Simulation summary

## bare W(100), one impact of a neutral 8 eV He atom, incident along the normal, on a line that passes 1.45 Å from W at the top and 1.70 Å from W at the top, slab at 0 K, depths below the host's highest atom, negative above it
r2SCAN molecular dynamics results
remark: one trajectory, not a mean
kinetic energy of the target slab 24.2 fs into the simulation: 0.28 eV
kinetic energy of the target slab 27.6 fs into the simulation: 0.44 eV
kinetic energy of the target slab 36.5 fs into the simulation: 0.54 eV
kinetic energy of the target slab 43.8 fs into the simulation: 0.47 eV
kinetic energy of the target slab 47.3 fs into the simulation: 0.42 eV
kinetic energy of the target slab 54.3 fs into the simulation: 0.32 eV